At the optB88-vdW//rev-vdW-DF2 level, splitting of chemisorbed SiF₂ into adsorbed SiF and a fluorine adatom on Si-terminated NbSi₂(101̄2) (remark: not checked against measurements) shows a ΔrE for separately adsorbed species of -0.16 eV. At the ωB97M-V/SMD//B3LYP-D4 level, the Al(OH)₂(H₂O)-OSi(OH)₃ + H₂PO₄⁻ reaction in water (Al–O bond breaking, Al silicate cluster model) (1 M etchant, 3 more waters treated explicitly, bond from the metal to the incoming group forms first) (remark: this method missed its lab check; the metal has fewer neighbors than in many solids, so may react far more easily than its film; the metal may hold too few waters; ωB97M-V's barriers on metals are below measured ones; forms with a further bridge, which can be much lower, were left out) shows a gas-phase electronic contribution to ΔG‡ at 25 °C of 80.0 kJ/mol, an implicit-solvent correction to the activation free energy at 25 °C of -39.0 kJ/mol, a ZPE correction to the activation free energy at 25 °C of 0.0 kJ/mol, a thermal enthalpy contribution to the Gibbs free energy of activation at 25 °C of -2.0 kJ/mol and an entropic contribution (−TΔS‡) to the Gibbs free energy of activation at 25 °C of 4.2 kJ/mol.